According to DFT-r2SCAN, germanium diffusion via vacancies in hexagonal titanium silicon carbide (P63/mmc) (Si-site substitutional–vacancy pair, vacancy also on the Si site) (remark: not checked against measurements) has a solute-vacancy binding energy (positive if they attract) of 0.01 eV. At the rev-vdW-DF2//r2SCAN+rVV10 level, the reaction Cr* + TiF4(g) → [1 Ti in Cr's place, with 1 F adsorbed]* + CrF3(g) at a top Cr atom (originally bonded to 5 O) on Cr2O3 (01-12) surface, no adsorbates (lateral cell area of 1.32 nm²) (remark: not checked against measurements) shows a reaction energy of the conversion of 0.89 eV.